First-principles data

With r²SCAN, we obtain for Au2Hf2O5 (Pmn2_1, orthorhombic) a mean atomic volume of 14.1 Å³/atom.

With r²SCAN, we obtain for a CrMnFeC(111) slab (Pna2_1, orthorhombic) a surface energy σ of 2.28 J/m².

With OFR2, we obtain for HfMn3Co3Ni (R-3m, rhombohedral) a maximum on-site magnetic moment of 3.31 μ_B, a magnetization of 1.63 T, a magnitude of the spin polarisation P at the Fermi energy of 62 % and an energy gain of the FM state over the most stable alternative spin configuration of 92 meV per magnetic atom.

Calculations on MoBO3 (R-3c, rhombohedral) with HSE06 yield a calculated electronic band gap of 3.11 eV.